DFT results

compound & system & method & remark & result \\
\hline
amorphous InGaZnO4 & O atom (bonded to 2 In and 1 Ga; 3.06 Å from the defect) at an O vacancy holding two H (charge +2; as one H on metal and a hydroxyl; the missing O was bonded to 2 In, 1 Ga and 1 Zn; nearest metals In at 2.0 Å, Zn at 2.1 Å, Ga at 2.3 Å, In at 2.8 Å and Zn at 3.2 Å) & r²SCAN & not checked against measurements; a learned potential made the glass; without the cell's charged background, about 0.2 eV higher per unit of positive charge; with the core hole its sign may differ & O 1s binding energy shift in the initial-state approximation, relative to the O mean in the pristine film 0.14 eV; initial-state oxygen 1s core-electron binding energy minus that of the same atom without the defect 0.13 eV \\
dissociative attachment of an electron to an isolated As(SiH₃) molecule yielding SiH₃⁻ and atomic As & - & B2GP-PLYP-D3(BJ)//ωB97X-D3(BJ) & not checked against measurements & E_th (thermochemical, 0 K) 1.16 eV \\
bare TiN(100) & surface Ti atom (bonded to 5 N, and to F of the adsorbate; 0.1 Å above the adsorbate-free surface's top heavy atom; one of 3 alike) beside reacted NF3 (split into N (on N and Ti) and 3 × F (on Ti)), coverage 0.86 per nm² & r²SCAN ΔSCF on r²SCAN+rVV10 geometries & its lab check passed, but had no case like this; its calibration, in a metal, may not carry over; other products may be lower & Fermi-referenced Ti 2p3/2 XPS binding energy calibrated to a single measured peak 455.69 eV \\
interstitial H in amorphous In-Ga-Zn oxide (In:Ga:Zn = 3:1:1) & charge +1, as a hydroxyl whose O is bonded to Ga at 1.88 Å, Zn at 2.15 Å, In at 2.32 Å, with the next O 1.45 Å from H & r²SCAN & a learned potential made the glass; this method's wavenumbers just missed their lab check & ω(O-H), harmonic stretch 2527 1/cm; length of the O–H bond 1.023 angstrom; q_Bader(H) 0.63 e \\
bare Ru(0001) & band of the Si-C stretch of CH3 bonded to Si (mixed with the rock of CH3 bonded to Ru and Si; one mode per cell) at the reacting site before the step Cl* + SiMe3* → SiMe3Cl (earlier: SiMe3Cl dissociates at its bond to Cl), 1.0 nm² cell & rev-vdW-DF2 & such values missed their lab check in r2SCAN+rVV10 & harmonic frequency ω 649 1/cm \\
reaction RhCl₂(g) → RhCl(g) + Cl(g) & - & r²SCAN-D4//ωB97X-D3(BJ) & not checked against measurements & dissociation energy at 0 K 3.48 eV \\
aqueous conversion of [Ni(C3H5NO2S)(H2O)3] (octahedral, triplet, ligand bound by 1 amine N, 1 carboxyl O and 1 thiol S) to [Ni(C3H5NO2S)(H2O)4] (octahedral, triplet, ligand bound by 1 amine N and 1 thiol S) & balanced by liquid water; ligand, in any protonation state: L-cysteinate & r²SCAN-D4/SMD//B3LYP-D4 with no outer waters & not checked against measurements & ΔG° at 25 °C 14.1 kJ mol⁻¹ \\
gaseous WF3(NH2)⁺ & doublet, cation of: amidotrifluorotungsten & ωB97X-D3(BJ) & - & shortest center-to-ligand W-F distance 1.811 angstrom; longest center-to-ligand W–F distance 1.817 angstrom; tungsten–nitrogen distance 1.857 angstrom; smallest ∠(F–W–F) 110 degrees; largest F–W–F bond angle 124 degrees; min ∠F-W-N 101 degrees \\
gaseous SnH2(NMe3) & name: dihydrido(trimethylamine)tin & ωB97M-V without VV10//ωB97X-D3(BJ) & - & permanent electric dipole moment 4.50 D \\
reaction Mo((CH3)3CN)2Cl2* → Mo(CH3C(CH2)(CH3)N)((CH3)3CN)Cl2* + H* on Mo(110) precovered with 6.8 N per nm² & simulation cell of 1.75 nm² in the surface plane & RPBE//rev-vdW-DF2 & the surface itself rearranges; the layer rearranges into a higher form than its reference, and a lower one may exist; the clean surface's cell may differ in width & transition-state destabilization relative to the clean surface, both energies referenced to the gas (positive = less stable) 2.80 eV \\
a-InGaZnO (In:Ga:Zn = 3:2:1) & In atom (bonded to 6 O at 2.13 to 2.33 Å), melt-quench model no. 2, without defects & LAK on r²SCAN geometries & such values missed their lab check, which had only other elements; a learned potential made the glass & ¹¹⁵In NMR quadrupolar coupling parameter C_Q 177 MHz \\
a-SiCN:H (39 at.% H, Si₃₆N₂₂C₂₈H₅₄) & one CO2 molecule, energetically preferred site in one glass model, centered 2.51 Å from the nearest atom of the unperturbed network, closest approach O–H at 2.20 Å, guest at rest & r²SCAN+rVV10 & the glass is a bond-switching model; for the intact gas, which may also react with the glass & net molecular charge (Bader) -0.04 e; maximum intramolecular bond length d_max 1.170 angstrom; max. atomic displ. (host atoms) 0.23 angstrom; glass strain energy 0.02 eV \\